DFT results

Compound; Space group; System; Functional; Result
diamond cubic Si; Fd-3m; S on Si's site next to Sn on Si's site; HSE06; "net spin moment (charge +2) 0 μB; net spin moment (charge +1) 1 μB; net spin moment (charge 0) 0 μB"
Ir2MnCr(100) surface; P4/mmm; terminated by CrIr over MnIr and, on the other side, terminated by MnIr over CrIr; r²SCAN; "mean surface energy 2.84 J/m²; mean tensile surface stress averaged over directions 1.8 N/m"